Calculated properties

Task: estimate the HSE06 ΔSCF on r2SCAN+rVV10 geometries result for a C atom (bonded to 3 H and C; C-C 1.51 Å) of intact adsorbed acetylacetone (enol) on clean diamond(100)-(2×1) surface with symmetric dimers (surface concentration Γ = 0.99 nm⁻²) (remark: not checked against measurements; at best metastable, as a reacted form is lower).
Answer: ΔBE(C 1s) vs. C bonded to 3 H and C in Hacac(g) (heavy neighbor at 1.50 Å) -1.23 eV

Task: estimate the HSE06 on r2SCAN geometries result for an O atom (neighbours Ga at 1.85 Å (which has 4 O), Zn at 2.07 Å (5 O), In at 2.12 Å (4 O); 3.01 Å from the defect) at an O vacancy (charge 0; the missing O was bonded to 3 In and 1 Ga; nearest metals Ga at 1.7 Å, In at 1.9 Å, In at 2.4 Å, In at 2.9 Å and In at 3.5 Å) in amorphous indium gallium zinc oxide with an atomic ratio of In:Ga:Zn = 10:1:1 (remark: such values missed their lab check; a learned potential made the glass).
Answer: ¹⁷O QCC (C_Q) -4.16 MHz and asymmetry ηQ of the quadrupole coupling tensor 0.85

Task: estimate the r²SCAN result for a vacant N site near the interface of Si₃N₄ on both polar faces of Al₀.₂₅Ga₀.₇₅N (interface 1, metal-polar (0001) surface of Al₀.₂₅Ga₀.₇₅N adjoining Si₃N₄: site 1.4 Å within Al₀.₂₅Ga₀.₇₅N, bonded to 4 Ga) (remark: one site in one model; the same calculation in HSE06 missed its lab check).
Answer: effective correlation energy U_eff at charge state +2 -0.10 eV, effective correlation energy U_eff at charge state +1 2.57 eV and effective correlation energy U_eff at charge state 0 0.30 eV

Task: estimate the RPBE ΔSCF on r2SCAN+rVV10 geometries result for a C atom (in C6MoO6; bonded to O and Mo; one of 2 alike) of reacted Mo(CO)6 (split into C5MoO5 (on Ta) and CO (on Ta)) on bare θ-TaN(0001), ending in Ta (coverage 1.12 per nm²) (remark: not checked against measurements; the surface is metastable, as it has a lower form; other products may be lower).
Answer: C 1s core-level shift (work function of the adsorbate-free surface added) with respect to C bound to O and Mo in gaseous molybdenum hexacarbonyl -2.66 eV

Q: What does r²SCAN give for an O atom (bonded to 2 In and 1 Zn; 2.89 Å from the defect) at an O vacancy holding one H (charge +1; as H on metal; the missing O was bonded to 3 In and 1 Zn; nearest metals In at 2.1 Å, In at 2.2 Å, Zn at 2.2 Å, In at 2.4 Å and Ga at 2.9 Å) in amorphous indium gallium zinc oxide with an atomic ratio of In:Ga:Zn = 3:1:1 (remark: not checked against measurements; a learned potential made the glass; without the cell's charged background, about 0.2 eV higher per unit of positive charge; with the core hole its sign may differ)?
A: The initial-state O 1s core-level binding energy shift relative to the O average in the defect-free film is 0.17 eV and the initial-state O 1s core-level binding energy shift relative to the same atom in the defect-free structure is 0.12 eV.

Q: What does r2SCAN molecular dynamics give for one impact of a neutral 15 eV Ar atom on β-phase Si₃N₄(0001), clean and reconstructed (perpendicular incidence, aimed at a spot 0.1 Å from the uppermost Si, trajectory missing an Si 0.6 Å below the top by 0.10 Å and an N at the top by 1.66 Å, substrate temperature 0 K, depths below the highest host atom, negative above it) (remark: one trajectory, not a mean)?
A: The instantaneous depth of the bombarding particle 1.3 fs into the trajectory is -3.19 angstrom, the instantaneous depth of the bombarding particle 8.9 fs into the trajectory is -2.54 angstrom, the instantaneous depth of the bombarding particle 16.6 fs into the trajectory is -1.89 angstrom, the instantaneous depth of the bombarding particle 24.8 fs into the trajectory is -1.25 angstrom, the instantaneous depth of the bombarding particle 30.9 fs into the trajectory is -0.89 angstrom and the instantaneous depth of the bombarding particle 47.2 fs into the trajectory is -0.85 angstrom.

Q: What does DD-r2SCAN give for F at an interstitial site in α-quartz silicon(IV) oxide (overall spin moment 1 μB when the defect charge is 0, 0 μB when it is -1) (remark: such values missed their lab check)?
A: The photoluminescence linewidth at 0 K for recombination of a conduction-band electron with the defect in charge state 0 is 0.64 eV and the emission bandwidth at 0 K for hole capture by a center of charge -1 is 0.59 eV.

Task: estimate the HSE result for a native N interstitial complexed with a native N interstitial in AlN (aluminium nitride) (charge +1, spin 1/2, about C1 symmetry, nucleus: N with 2 N at 1.34 to 1.39 Å and 1 Al at 1.78 Å, part of the defect, 1.34 Å from the atom with the most spin).
Answer: principal component of A(¹⁴N) with the smallest absolute value 0.29 MHz, intermediate-magnitude principal value of the ¹⁴N hyperfine tensor 1.25 MHz, largest-magnitude principal value of the ¹⁴N hyperfine tensor 60.1 MHz and core-polarization correction to the ¹⁴N Fermi-contact hyperfine coupling -19.0 MHz

Q: What does HSE give for a vacancy of Sn beside an adatom of H in free-standing monolayer 1T-SnS2 (remark: not checked against measurements)?
A: The association energy (isolated defects minus complex) for neutral pair from neutral constituents is 1.52 eV.

Q: What does r2SCAN+rVV10 on r2SCAN geometries give for the recoil ejection of AlF2 from the surface of aluminum (110) (clean starting surface, added fluorine coverage 4.4 nm⁻²) (center-of-mass impulse on AlF₂ along the outward normal, with its Al atom 1.43 Å below the highest atom and 2 Al-F bonds to the substrate, cell area 0.90 nm², T = 0 K) (remark: the same calculation in r2SCAN missed its lab check on differences between elements' cohesive energies)?
A: The unrelaxed removal energy of neutral AlF₂ (all atoms fixed) is 4.60 eV.

Q: What does r2SCAN+rVV10 + spin-orbit coupling give for substitutional point defect Ru_B in an unsupported h-BN monolayer (remark: such values missed their lab check)?
A: The (+1/0) level relative to the valence band maximum is 0.22 eV, the position of the +1/0 defect transition level relative to E_vac is -5.82 eV, the (0/-1) level relative to the valence band maximum is 3.57 eV and the position of the 0/-1 defect transition level relative to E_vac is -2.47 eV.

Task: estimate the r2SCAN with half a core hole result for an O atom (neighbours Zn at 1.95 Å (which has 4 O), Zn at 1.97 Å (4 O), Zn at 1.97 Å (4 O), Zn at 2.00 Å (4 O)) in amorphous Ga-Zn-O with Ga:Zn = 1:5 (pristine, quenched model 2, 1 eV broadening, energies calibrated against the measured ZnO peak) (remark: not checked against measurements; a learned potential made the glass).
Answer: maximum cross-section σ_max of the 1st of 2 O K-edge absorption peaks 1.47 Mb and O K-edge absorption cross section at the 2nd of 2 peaks 0.64 Mb

Task: estimate the transition-state theory on RPBE with r2SCAN+rVV10's prefactor result for a single W adatom at a close-packed step on vicinal Pt(100) (remark: the same calculation in r2SCAN+rVV10 missed its lab check on barriers; the adatom is metastable, as it's lower once it enters or rearranges the surface; the prefactor is assumed, and may be tenfold off).
Answer: step-edge exchange rate per path for adatom descent at 25 °C 1e+11 s⁻¹

Q: What does r²SCAN give for an O atom (bonded to 3 Ga at 1.85 to 1.91 Å) (the lower in coupling of 2 such) in amorphous Ga-Zn-O with Ga:Zn = 5:1 (melt-quench model no. 5, without defects) (remark: such values missed their lab check; a learned potential made the glass)?
A: The ¹⁷O QCC (C_Q) is 5.70 MHz and the asymmetry ηQ of the quadrupole coupling tensor is 0.33.

Q: What does r2SCAN+rVV10 give for the reaction Si-H + HBr → Si-Br + H2 of one molecule with one Si-H bond in hydrogenated amorphous silicon-carbon alloy (a-SiC:H) with 42 at.% H (model composition Si₄₀C₄₄H₆₀) (a single 1.48 Å bond taken as typical, Si under attack has 1 Si–H and 3 Si–C bonds, leaving H is bonded to 1 Si) (remark: the glass is a bond-switching model)?
A: The ΔZPE of the pre-reaction complex (vs. free molecule + bare glass) is 0.05 eV, the zero-point energy correction to the transition-state energy relative to the free gas and the empty glass is 0.05 eV and the ZPE of products minus ZPE of reactants (free gas and empty glass as reactants, by-product removed to the gas phase) is -0.10 eV.

Task: estimate the r2SCAN+rVV10 result for the reaction Ti-O + H2 → Ti-H + H-O of one molecule with one Ti-O bond in SrTiO₃ with an amorphous structure (for cleavage of an individual 1.79 Å Ti–O bond chosen for a low-lying transition state, target Ti bearing 5 O, departing O shared by 1 Ti and 3 Sr at 108°, 119° and 131° to that bond) (remark: a learned potential made the glass; other bonds change too; reducing the cations instead may be far more favourable; the attacked bond doesn't fully break).
Answer: zero-point energy correction to the transition-state energy relative to the free gas and the empty glass 0.12 eV and ΔZPE of reaction (vs. free molecule + bare glass) 0.23 eV

Q: What does RPBE on rescaled r2SCAN geometries give for He trapped at a vacancy of Ti in Ti2N (P42/mnm) (remark: not checked against measurements)?
A: The log10 of the vacancy concentration per host atom required to trap 50% of the He at 100 °C is -25.3, the log10 of the vacancy concentration per host atom required to trap 50% of the He at 400 °C is -13.9 and the log10 of the vacancy concentration per host atom required to trap 50% of the He at 800 °C is -8.6.

Task: estimate the r2SCAN on HSE06 geometries result for Nb at the Si position in zinc-blende SiGe (an ordered alloy, charge -1, spin 1, about Td symmetry, nucleus: Nb with 4 Ge at 2.53 Å, part of the defect and with the most spin) (remark: transition-metal guests' couplings missed their lab check; the orbital term is left out, and may be large; in a test radical the isotropic part was over 25% off the all-electron value).
Answer: anisotropic hyperfine constant b of ⁹³Nb (A∥ = a + 2b) 0.00 MHz

Task: estimate the rev-vdW-DF2 result for HCOO coadsorbed with EtCp on Ir(111) (EtCp preadsorbed at 1.9 nm⁻²) (simulation cell of 1.61 nm² in the surface plane) (remark: this method missed its lab check on clean surfaces).
Answer: ΔEf (vs. H₂O(g), CH₄(g), H₂(g)) 1.18 eV

Task: estimate the r²SCAN result for Ru at an interstitial site in cubic Ga₃AlP₄ (P4̄3m, No. 215) (chemically ordered alloy).
Answer: Q_Bader(Ru), q = +2 0.08 e, Q_Bader(Ru), q = +1 -0.03 e, Q_Bader(Ru), q = 0 -0.14 e, Q_Bader(Ru), q = -1 -0.45 e and Q_Bader(Ru), q = -2 -0.63 e

Task: estimate the PBEsol ΔSCF on r2SCAN+rVV10 geometries result for a Cl atom (in Cl3Ta; bonded to Ta, and to Ni of the surface; one of 2 alike) of reacted TaCl5 (split into Cl3Ta (on Ni and Si) and 2 × Cl (on Si)) on clean (010)-oriented NiSi surface (Pnma convention, b shorter than a and c) (surface concentration Γ = 0.89 nm⁻²) (remark: not checked against measurements; the thin slab distorts; the surface is metastable, as it has a lower form; other products may be lower).
Answer: ΔEB(Cl 2p3/2) + Φ(adsorbate-free surface), relative to the average over 5 Cl bonded to Ta in gaseous TaCl₅ -1.96 eV

Task: estimate the r2SCAN+rVV10 on rev-vdW-DF2 geometries result for an ordered monolayer of the aminosilane C22H49NSi (O-H* + R-SiMe2(NMe2) → O-SiMe2R* + HNMe2, R = octadecyl) on hydroxylated rutile SnO2(110), with 4.7 terminal OH and 4.7 bridging OH per nm² (remark: this kind of calculation missed its lab check; sensitive to the slab's thickness).
Answer: optimal packing density in terms of energy per molecule, comparing 2.33 and 3.11 2.33 molecules/nm²

Q: What does DD-PBE0 on HSE06 geometries give for Co at the Ti position in anatase titanium(IV) oxide (I4₁/amd, No. 141) (charge -1, spin 2, about Cs symmetry, nucleus: Ti with 6 O at 1.92 to 1.99 Å, 3.7 Å from the atom with the most spin) (remark: not checked against measurements)?
A: The CQ(⁴⁷Ti) is -2.95 MHz.

Q: What does DD-PBE0 on HSE06 geometries give for Cd on Ga's site next to Zn on Ga's site in wurtzite GaN (P63mc) (charge -1, spin 1/2, about C1 symmetry, nucleus: Ga with 4 N at 1.91 to 1.95 Å, 1.91 Å from the atom with the most spin) (remark: the isotropic part lacks core polarization)?
A: The Fermi contact term for ⁶⁹Ga is -80.5 MHz and the Ga-69 dipolar hyperfine constant A_dip (A∥ = A_iso + 2A_dip) is -1.46 MHz.

Q: What does PBE0-D3(BJ)/SMD//B3LYP-D4 give for the aqueous oxidation of the Ge-Ge bond of GeH3-GeH3 (a cluster model of germanium) by H2O2 with HF (3 further explicit waters, etchant at 1 mol/L, its parts already together, one-step oxidation) (remark: this method missed its lab check; the change with temperature is unreliable; B3LYP-D4 and ωB97M-V disagree, so the saddle may be misplaced; ωB97M-V's barriers for Ge and SiGe are far above those from measured etch rates)?
A: The log10 of the pseudo-first-order Eyring rate constant per bond in s⁻¹ at 80 °C and 1 mol/L preassociated etchant is -10.0.

Q: What does r2SCAN+rVV10 give for the reaction P-O + CH3OH → P-OCH3 + H-O of one molecule with one P-O bond in PSG with a cation fraction P/(P + Si) of 1/9 (model Si₃₂P₄O₇₄) (at one 1.56 Å bond picked as typical, with the attacked P bonded to 4 O, and the leaving O to 1 P and 1 Si at an angle of 144° to the bond, before the molecule comes) (remark: the glass is a bond-switching model)?
A: The Bader charge on the attacked P atom is 3.77 e and the QTAIM charge of the leaving O atom is -1.60 e.

Task: estimate the PBE0-D3(BJ)//ωB97X-D3(BJ) result for the gas-phase protolysis TaH2Cp2Cl + HCl → TaHCp2Cl2 + H2 (remark: the same calculation in ωB97M-V missed its lab check on activation energies).
Answer: enthalpy barrier at 298 K with respect to the free reactants on the singlet potential energy surface 53.5 kJ/mol

Q: What does RPBE give for Ru substituting for Co at the Σ9 (221)[11̄0] symmetric tilt grain boundary in fluorite CoSi₂ (one solute per 1.27 nm² of boundary area) (remark: not checked against measurements; the fracture surfaces are metastable)?
A: The Rice-Wang ΔW_sep per solute, most favorable free-surface site on either side of the fracture (< 0 embrittling) is -0.15 eV.

Task: estimate the PBEsol on HSE06 geometries result for F at the O position complexed with Ga at the Hf position in HfZrO₄ (hafnium zirconate) (Pc, No. 7) (polar orthorhombic phase, Hf and Zr in alternate (001) planes, charge +1, spin 1/2, on the O site with 2 Hf and 1 Zr at a mean 2.11 Å, about C1 symmetry, nucleus: Hf with 7 O at 2.01 to 2.40 Å, 2.4 Å from the atom with the most spin) (remark: a lower, rearranged state exists).
Answer: atomic spin population (Voronoi partitioning) -0.008 electrons

Q: What does r²SCAN give for platinum at the Σ5 (310)[001] symmetric tilt grain boundary in fcc copper (Cu substitutional site, 2.1 Å off the boundary plane, 1 solute/0.81 nm²) (remark: this method missed its lab check)?
A: The segregation energy relative to a substitutional site in bulk Cu (negative = favorable segregation) is -0.08 eV.

Q: What does r2SCAN+rVV10 give for a 4-atom Bi cluster on Ru(0001), with a full layer of H in fcc hollows (lowest form found, unreacted with the surface) (remark: this method missed its lab check)?
A: The cluster binding energy per atom with respect to atoms in vacuum (> 0 if bound) is 2.80 eV and the E_2 + E_2 − EN (adsorbed clusters, N the total number of atoms) is -0.49 eV.

Q: What does r²SCAN give for an In atom (bonded to 5 O; 3.73 Å from the defect) at an O vacancy (charge +2; the missing O was bonded to 2 In and 2 Zn; nearest metals Zn at 2.1 Å, Zn at 2.3 Å, In at 2.4 Å, In at 2.4 Å and Zn at 2.8 Å) in amorphous In-Zn-O with In:Zn = 1:2 (remark: not checked against measurements; a learned potential made the glass; includes a lasting rearrangement of the glass; without the cell's charged background, about 0.2 eV higher per unit of positive charge; with the core hole its sign may differ)?
A: The initial-state In 1s core-level binding energy shift relative to the In average in the defect-free film is -0.20 eV and the initial-state In 1s core-level binding energy shift relative to the same atom in the defect-free structure is -0.15 eV.